{"compound": "Al2Ru", "space_group": "I4/mmm", "system": "[001] axis strained uniaxially by +1.5%", "method": "r2SCAN meta-GGA", "remark": "without LO-TO splitting", "highest zone-center phonon frequency [cm-1]": 447}
{"compound": "Ge3O4Sn", "space_group": "P1", "system": "+2.25% (001) biaxial strain", "method": "HSE06 hybrid DFT", "theoretical band gap [eV]": 2.3}
{"compound": "Y2O2BrI", "space_group": "P4mm", "method": "DD-r²SCANH", "theoretical band gap [eV]": 5.4}
{"compound": "CNNb4V2", "space_group": "P-3m1", "method": "PBEsol+DMFT", "largest lasting moment of a d shell in the paramagnet [μB]": 1.248, "largest instantaneous moment of a d shell [μB]": 2.272, "mass enhancement of the quasiparticles": 1.925}